First-principles data

SevenNet-l3i5 (machine-learned potential) run on Zr2CdAl (P4/mmm), on the lattice of Zr2ZnAl (remark: doubtful: it relaxed to a cell whose proportions differ from the given one's by over 8%) finished: elastic modulus C44 = 77.23 GPa, Poisson's ratio (Hill) = 0.414
PET-MAD-S 1.6 (machine-learned potential) run on In2PAs (P3m1) finished: elastic modulus C44 = 22.93 GPa, Poisson's ratio (Hill) = 0.301, Vickers hardness predicted by an empirical model = 4.174 GPa, longitudinal acoustic velocity (polycrystalline average) = 4.346 km/s, transverse acoustic velocity v_T in polycrystalline form = 2.317 km/s, Debye temperature from elastic constants = 256.7 K
MACE-MPA-0 (machine-learned potential) run on Co4CuIn3 (P3m1) finished: elastic modulus C44 = 50.69 GPa, Poisson's ratio (Hill) = 0.371, longitudinal acoustic velocity (polycrystalline average) = 3.880 km/s, transverse acoustic velocity v_T in polycrystalline form = 1.756 km/s, Debye temperature from elastic constants = 236.2 K
PET-MAD-S 1.6+D3(BJ) (machine-learned potential) run on La2STeH2 (P-3m1) finished: elastic modulus C44 = 45.61 GPa, Poisson's ratio (Hill) = 0.246, longitudinal acoustic velocity (polycrystalline average) = 4.664 km/s, transverse acoustic velocity v_T in polycrystalline form = 2.708 km/s, Debye temperature from elastic constants = 328.3 K
MACE-MPA-0 (machine-learned potential) run on TaRuN (No. 129) (remark: doubtful: it relaxed to a cell whose proportions differ from the given one's by over 8%) finished: elastic modulus C44 = 45.03 GPa, Poisson's ratio (Hill) = 0.360, longitudinal acoustic velocity (polycrystalline average) = 5.214 km/s, transverse acoustic velocity v_T in polycrystalline form = 2.436 km/s, Debye temperature from elastic constants = 353.4 K
PET-OMAD-S (machine-learned potential) run on Y2Hg2In (P4/mbm) finished: elastic modulus C44 = 48.31 GPa, Poisson's ratio (Hill) = 0.315, longitudinal acoustic velocity (polycrystalline average) = 3.351 km/s, transverse acoustic velocity v_T in polycrystalline form = 1.740 km/s, Debye temperature from elastic constants = 199.3 K
PET-OMAD-S (machine-learned potential) run on Mg2Ti4CN (P-3m1) finished: elastic modulus C44 = 39.15 GPa, Poisson's ratio (Hill) = 0.240, longitudinal acoustic velocity (polycrystalline average) = 6.761 km/s, transverse acoustic velocity v_T in polycrystalline form = 3.952 km/s, Debye temperature from elastic constants = 533.8 K
PET-OMat-S (machine-learned potential) run on GaCoF6 (R-3) finished: elastic modulus C44 = 51.16 GPa, Poisson's ratio (Hill) = 0.121, longitudinal acoustic velocity (polycrystalline average) = 4.442 km/s, transverse acoustic velocity v_T in polycrystalline form = 2.917 km/s, Debye temperature from elastic constants = 410.0 K